Formula & Functional & Remark & log10(k′/s⁻¹), with k′ the pseudo-first-order rate constant at 100 Pa co-reactant and 200 °C & log10(k′/s⁻¹), with k′ the pseudo-first-order rate constant at 100 Pa co-reactant and 300 °C & log10(k′/s⁻¹), with k′ the pseudo-first-order rate constant at 100 Pa co-reactant and 400 °C \\
\hline
the gas-phase reaction Zr(OMe)4 + H2O → Zr(OH)(OMe)3 + MeOH & transition-state theory on CCSD(T)//PBE0-D3(BJ) & not checked against measurements; the saddle lies below the separated products; the reactants first form a complex; the barrier from the reactants' complex may be much higher & 3.4 & 3.4 & 3.5 \\